First-principles data

| Compound | Space group | System | Functional | Mean outward shift of the defect site's first shell of neighbours [Å] | Largest shift of a host atom [Å] |
|---|---|---|---|---|---|
| NiAg8In5 | Pm | neutral In vacancy (site 5 of 5), 28-atom cell | r²SCAN | -0.070 | 0.171 |